First-principles data

Ga<sub>3</sub>Al<sub>3</sub>AsP<sub>5</sub> [Cm]; WC; hole mass (harmonic mean over directions) 0.253 m_e; energy of mixing from AlGaAs2 and AlGaP2 in the Cm structure 1.170 meV/atom